First-principles data

compound & system & theory & remark & result \\
\hline
reduced-density amorphous InGaZnO₄ (ρ = 5.53 g cm⁻³) & In atom (neighbours O at 2.11, 2.19, 2.21 and 2.38 Å; H at 2.10 Å; nearest metal Ga at 3.03 Å; 1.94 Å from the defect) with the most spin in its sphere at an O vacancy holding one H (charge 0; as H on metal; the missing O was bonded to 2 In and 1 Ga; nearest metals In at 1.9 Å, Ga at 2.0 Å, In at 2.2 Å, Zn at 3.9 Å and Zn at 3.9 Å) & LAK on r²SCAN geometries & a learned potential made the glass; this form is never the stable one in HSE06 & s-channel spin population in the atom's projector augmented-wave sphere 0.082 electrons; atomic p spin population (PAW sphere) 0.057 electrons; d contribution to the atomic spin moment inside the PAW sphere 0.006 electrons \\
amorphous In-Ga-Zn oxide (In:Ga:Zn = 5:1:6) & O atom (neighbours Zn at 1.96 Å (which has 4 O), Zn at 2.13 Å (4 O), In at 2.17 Å (5 O), In at 2.30 Å (4 O); 2.91 Å from the defect) at an O vacancy holding one H (charge 0; as H on metal; the missing O was bonded to 2 In and 2 Zn; nearest metals In at 1.8 Å, In at 2.0 Å, In at 2.5 Å, Zn at 2.5 Å and Zn at 2.8 Å) & HSE06 on r²SCAN geometries & a learned potential made the glass; it may ionize in a larger cell; this form is never the stable one in HSE06 & s-channel spin population in the atom's projector augmented-wave sphere 0.008 electrons; atomic p spin population (PAW sphere) 0.049 electrons \\